First-principles data

| Formula | Space group | Case | Theory | Result | observed |
|---|---|---|---|---|---|
| HfVTe₄ | P2/m, monoclinic | - | rev-vdW-DF2 | net spin moment 0.23 Bohr magnetons per atom | - |
| VN | P6₃/mmc, hexagonal | (101̄0)-oriented surface, t_film = 9.5 Å | DFT (PBE) | workfunction 4.23 eV | VN (Fm-3m): work function = 2.75 eV (thermionic emission) |